Simulation summary

Calculations on Ca single atom on defective free-standing 1H-MoS2 monolayer with a seven-atom vacancy (1 Mo + its 6 S neighbours) (where the adatom comes to rest) with r2SCAN+rVV10 yield a shortest Ca–S interatomic distance of 3.21 Å.